DFT results

At the PBEsol on HSE06 bands + SOC level, tetragonal AlBAs2 (space group P-4m2) (remark: doubtful) shows a hole mobility at 300 K (along c) of 758.5 cm²/(V s) and a hole mobility at 300 K (across the stress, on average) of 816.4 cm²/(V s). At the PBEsol on HSE06 bands + SOC level, wurtzite BeTe (space group P63mc) shows a hole mobility at 300 K (along c) of 525.1 cm²/(V s). In experiments on BeTe (zincblende, F-43m), the hole mobility is 20 cm²/(V s) (298 K).